Calculated properties

| crystal | system | method | remark | decadic logarithm of the uptake rate ratio r(Ru(0001))/r(HfO2) at 150 °C | decadic logarithm of the uptake rate ratio r(Ru(0001))/r(HfO2) at 250 °C |
|---|---|---|---|---|---|
| clean Ru(0001) vs. amorphous HfO2 with 6.7 OH/nm² | initial uptake of tetrakis(tert-butoxo)hafnium after the inhibitor butylphosphonic acid (100 Pa; a layer with a one-molecule gap in each cell wherever it stays), P_prec = 10 Pa | transition-state theory on r²SCAN+rVV10 (no better than guessing on published processes) | this method missed its lab check on sticking probabilities; first steps on ideal surfaces, not a film's selectivity; one patch of a glass that a learned potential made; this approach missed its lab check on selectivity; uptake on HfO2 is rough; uptake on Ru(0001) may be too low | -38.3 | -30.9 |